DFT results

r2SCAN meta-GGA predicts that La2NiSi2 (C2/m) (no spin) has a mass density of 5.81 g cm⁻³, an E_coh per atom of 5.13 eV atom⁻¹ and an electronic density of states at the Fermi level N(E_F) of 0.438 per eV per atom.
the study of doping limits (r²SCAN, against HSE06's band edges) gives orthorhombic ordered Hg₀.₂₅Zn₀.₇₅Se (Pmn2₁) an n-type doping limit below the conduction band minimum of -0.02 eV, a p-type doping limit above the VBM of -0.46 eV and a lower of the n-type and p-type doping limits of -0.46 eV.
r²SCAN+rVV10 predicts that orthorhombic Y₃GeSe₂ (Immm) has a mass density of 5.65 g cm⁻³, a decomposition energy (negative if stable) of -8 meV atom⁻¹, an E_coh per atom of 5.59 eV atom⁻¹ and an electronic density of states at the Fermi level N(E_F) of 0.27 per eV per atom.
r2SCAN meta-GGA predicts that rhombohedral Ti₅CN₄ (R3̄m) has a ΔH_f of -1.77 eV atom⁻¹.
r²SCAN+rVV10 predicts that the (20-1) surface of Zn2Sn2As3P (C2) has a surface energy per unit area of 0.84 J m⁻².
r2SCAN meta-GGA predicts that triclinic Co₁₄Pd₂Si₁₆C (P1) (nonmagnetic calculation) has a mass density of 6.41 g cm⁻³, an E_coh per atom of 5.08 eV atom⁻¹ and an electronic density of states at the Fermi level N(E_F) of 0.179 per eV per atom.
DFT (PBEsol) gives hexagonal PaSc₃ (P6̄m2) (remark: the magnetic order is undecided) a magnetic moment of 0.15 μB/atom.
r2SCAN meta-GGA predicts that an interstitial F atom (Fᵢ) in tetragonal YTiNi (P4/nmm) has a binding energy of a single interstitial F atom of 4.50 eV, a relaxation volume Ω_rel of an interstitial fluorine atom of 7.2 Å^3 and a change in total magnetic moment of the cell on adding one F atom of 0.00 μ_B.